Computed values

Q: What does WC give for a two-dimensional (2D) nanosheet of aluminum monotelluride?
A: The electron affinity (EA) is 3.21 eV.

Task: estimate the MS-B86bl result for the point defect O_N (site 2 of 2) in Mo₄N₃ in Imm2, no. 44 (6.67% O).
Answer: mean density of states in a window of roughly ±0.4 eV centred on EF 0.435 states/eV per atom

Task: estimate the r2SCAN result for a (11-20)-oriented surface of Mg₂Pd₃Sn₂ in R3m, no. 160 (11.2 Å film).
Answer: WF 4.30 eV

Q: What does HSE06 give for the neutral point defect V_Mg (next to 2 Cu, 1 Ir, 5 La and 4 Mg) in Mg₄La₂IrCu in Amm2, no. 38 (24-atom cell)?
A: The mean density of states in a window of roughly ±0.4 eV centred on EF is 0.513 states/eV per atom.

Q: What does MS1 give for niobium monosulfide in P3m1, no. 156?
A: The mean density of states in a window of roughly ±0.4 eV centred on EF is 0.589 states/eV per atom.

Q: What does r2SCAN give for a (110)-oriented surface of IrNiCuAl in F-43m, no. 216 (4.1 Å film)?
A: The WF is 4.85 eV.

Q: What does PET-MAD-S 1.6 (machine-learned potential) give for the neutral point defect In_Al (next to 4 P) in In₅Al₂P₄Sb₃ in Cm, no. 8 (42-atom cell, from the pure elements)?
A: The defect formation energy is 0.24 eV.

Task: estimate the mTASK result for a two-dimensional (2D) nanosheet of hafnium disulfide in R-3m, no. 166 (3 layers).
Answer: electron affinity (EA) 4.63 eV